| Crystal | Space group | Case | Theory | Remark | Result |
|---|---|---|---|---|---|
| Zr3VTa6Si8 | P1 | - | DFT-r2SCAN | doubtful | largest spin moment on one atom 1.771 μB |
| KMnVF6 | P312 | -3% biaxial strain in the (0001) plane | DFT-HSE06 | - | largest spin moment on one atom 4.641 μB; energy relative to the unstrained cell 9.335 meV/atom; mean in-plane stress, positive in tension -2.869 GPa |
| SrGd2Sc2O7 | I4/mmm | - | PBE+U | - | largest spin moment on one atom 6.850 μB |
| La2NiGaO6 | C2/m | spins ferromagnetic | vdW-DF2 | - | largest spin moment on one atom 0.770 μB |
| ScAgCu2F8 | I-4 | +3.6% biaxial strain in the (001) plane | DFT (LDA) | doubtful | largest spin moment on one atom 0.705 μB |
| CsKVF2Br4 | I-4m2 | - | MS2 | - | largest spin moment on one atom 0.948 μB |
| Cr2VNb2N5 | P-1 | P-1 order | DFT-PBEsol | doubtful | largest spin moment on one atom 1.946 μB |
| C10H2CuF12O4 | P-1 | - | optPBE-vdW | - | largest spin moment on one atom 0.565 μB |